Si2GeO6 (No. 5)
functional: MACE-MPA-0 (machine-learned potential)
cell volume per atom: 14 Å³ per atom

BaSrTi2O6 (P4mm)
functional: optB88-vdW
cell volume per atom: 13 Å³ per atom